Calculated properties

anatase (TiO2), vanadium atom occupying a Ti lattice site, charge -1, spin 1, about C2v symmetry, nucleus: Ti with 6 O at 1.88 to 1.99 Å, 3.75 Å from the atom with the most spin, mean of 2 alike by DD-PBE0 on HSE06 geometries (remark: hardly checked against measurements for such a metal) → isotropic ⁴⁷Ti hyperfine coupling a 0.92 MHz, axial ⁴⁷Ti hyperfine coupling b (A∥ = a + 2b) 0.21 MHz